Calculated properties

| crystal | functional | remark | log10 of the forward rate constant in s⁻¹ (200 °C) | log10 of the forward rate constant in s⁻¹ (300 °C) | log10 of the forward rate constant in s⁻¹ (400 °C) | log10 of the backward rate constant in s⁻¹ (300 °C, per site at unit coverages) | log10 of the reaction probability per collision from the gas (300 °C) |
|---|---|---|---|---|---|---|---|
| the reaction HfCpCl3* → HfCl3* + (Cp)* on Si-terminated HfSi(210) (axes b < c < a) | harmonic transition-state theory on RPBE//rev-vdW-DF2 | DFT didn't follow the whole path | 5.2 | 6.6 | 7.6 | 2.8 | -9.0 |